DFT results

(100) SrAg₂Te₂ surface in I4/mmm, #139, 8.4 Å film / hybrid DFT (HSE06) (remark: doubtful: it includes the strain energy of another functional's geometry) / surface energy: 0.51 J/m²
(100) LaAuO₃ surface in P2₁/m, #11, 7.6 Å film / DFT (r2SCAN) / surface energy: 0.67 J/m²